When SbTe in P-3m1 is calculated with r2SCAN, from the Fermi surface, the ⟨ħω_p⟩ is 0.45 eV. We ran r2SCAN+rVV10, from the Fermi surface on BaPd2Ge in Pmmn and found that its ⟨ħω_p⟩ is 3.83 eV. We ran r2SCAN, from the Fermi surface on NbTe3 in P2_1/m and found that its ⟨ħω_p⟩ is 3.90 eV. When NaTc3As2 in P6/mmm is calculated with r2SCAN, from the Fermi surface, the ⟨ħω_p⟩ is 3.08 eV. When TaMoTe4 in Pmn2_1 is calculated with r2SCAN+rVV10, from the Fermi surface, the ⟨ħω_p⟩ is 2.26 eV. When TaNbC2 in R-3m is calculated with r2SCAN, from the Fermi surface, the ⟨ħω_p⟩ is 7.18 eV. When Y2OsC2 in Pnma is calculated with r2SCAN, from the Fermi surface, the ⟨ħω_p⟩ is 2.36 eV. When Nb3P2 in Pnma is calculated with r2SCAN+rVV10, from the Fermi surface, the ⟨ħω_p⟩ is 3.02 eV.